Computed values

Compound	Symmetry	Method	Elastic shear modulus [GPa]	Modulus of elasticity in tension [GPa]
Tm6GaSb2	P-62m, No. 189	DFT (r2SCAN)	36	92
AlNbO3	P-6m2	DFT (r2SCAN)	139	352
Ca2Sb2O5	P2_1/m, No. 11	DFT (r2SCAN)	17	44
NiTi2O6	P4_2/mnm, No. 136	r²SCAN+U	109	283
K5Ir8B8	I4/mmm	r²SCAN+rVV10	29	74
BaAu4Zn6	P-6m2, No. 187	DFT (r2SCAN)	19	53
Ba5Ho8Mn4O21	I4/m, No. 87	r²SCAN+U	63	162
manganese dioxide (MnO2)	Pbcn, No. 60	r²SCAN+U	145	359
Li2SrBr4	Cmc2_1, No. 36	DFT (r2SCAN)	13	33
P4O6S	P2_1/c, No. 14	r²SCAN+rVV10	6	16
NiHf2S4	C2/m	DFT (r2SCAN)	46	115
Mg4As2Te	I-4m2, No. 119	DFT (r2SCAN)	25	63